Simulation summary

Compound	Symmetry	Functional	Remark	Result
SrFeCoSi₂	I4̄m2	r2SCAN	-	shear modulus 61.5 GPa; Young's modulus of elasticity 141 GPa; Poisson's ratio (μ) 0.14; density 5.05 g/cc; bulk modulus 60.9 GPa; universal anisotropy factor AU 0.94
La2BiCuSe5	Cmc21	r2SCAN+rVV10	-	average QTAIM atomic volume of La 21.7 Å^3; average QTAIM atomic volume of Bi 23.2 Å^3; average QTAIM atomic volume of Cu 14.5 Å^3; average QTAIM atomic volume of Se 29.1 Å^3
Tl₂CaInCl₅	Cmc2₁	r2SCAN+rVV10	-	minimum calcium–chlorine bond distance d_min 2.71 Å; minimum indium–chlorine bond distance d_min 2.84 Å; minimum thallium–chlorine bond distance d_min 2.97 Å
La₂Pt₄AgAl₃	P4̄m2	r2SCAN	-	spectral width of the hyperbolic regime 0.00 eV; ⟨ε2^inter⟩ (800–2500 nm) 40
MgFeSi₄O₁₀	P4/ncc	HSE06	-	calculated band gap Eg 4.4 eV
Bi₆PuO₁₂	R3̄	r2SCAN shifted to the HSE06 gap+SOC	-	optical absorption edge at 1 μm⁻¹ (direct transitions only) 3.95 eV; calculated absorption threshold measured from the band-gap energy 0.98 eV; optical absorption edge at 10 μm⁻¹ (direct transitions only) 4.37 eV; α at 589 nm (direct transitions only) 0.00 per μm; ideal solar cell efficiency for a 0.5 μm thick absorber with direct absorption only 1.4 %
Mo₃Mn₃B₄	Amm2	r2SCAN	-	shear modulus 184 GPa; Young's modulus of elasticity 443 GPa; Poisson's ratio (μ) 0.20; density 8.02 g/cc; bulk modulus 249 GPa; universal anisotropy factor AU 0.16
Tl₃Ho₂ScS₆	C2/m	r2SCAN+rVV10 shifted to the HSE06 gap	4f levels left out	calculated absorption threshold measured from the band-gap energy 1.22 eV; optical absorption edge at 10 μm⁻¹ (direct transitions only) 3.36 eV; α at 589 nm (direct transitions only) 0.00 per μm; ideal solar cell efficiency for a 0.5 μm thick absorber with direct absorption only 3.8 %
Y3Zn4In2	C2/m	r2SCAN	metallic, and in good metals electrons carry most of the heat	B/G 1.52; longitudinal sound velocity vL 4.58 km/s; vt 2.71 km/s; average speed of sound 3.00 km/s; Debye temperature θD 320 K; minimum lattice thermal conductivity κ_min 0.71 W/m-K
Ti₅NbBi₂	P4̄m2	r2SCAN	-	formation enthalpy -0.2 eV per atom
Zr₂TiNiPd₃As₄	Pm	r2SCAN	-	elastic tensor component C11 176 GPa; elastic tensor component C12 102 GPa; elastic tensor component C13 95.5 GPa; elastic tensor component C22 207 GPa; elastic tensor component C23 114 GPa; elastic tensor component C33 242 GPa
Fe₂GeO₅	Cmcm	r2SCAN+U	-	mean net atomic charge of Fe from Bader analysis 1.93 e; mean net atomic charge of Ge from Bader analysis 2.55 e; mean net atomic charge of O from Bader analysis -1.28 e
Li3NbO4	Pmn21	r2SCAN	-	elastic tensor component C11 121 GPa; elastic tensor component C12 49.9 GPa; elastic tensor component C13 50.6 GPa; elastic tensor component C22 115 GPa; elastic tensor component C23 49.5 GPa; elastic tensor component C33 64.1 GPa
MoPt9In2	P4/mmm	r2SCAN	-	magnetization M 0.0 μ_B/atom
Sr₄CuZnW₂O₁₂	P4/m	r2SCAN	-	in-plane (ab) electron effective mass 0.58 mₑ
CaCu5-type YCu5	P6/mmm	r2SCAN	-	ωp 5.91 eV; root-mean-square Fermi velocity 6.76 ×10⁵ m/s; ρλ 10.1 ×10⁻¹⁶ Ω m²; ħω_p,min 4.95 eV; ωp,max 7.48 eV; product of bulk resistivity and mean free path (ρ0λ) along the optimal axis 6.67 ×10⁻¹⁶ Ω m²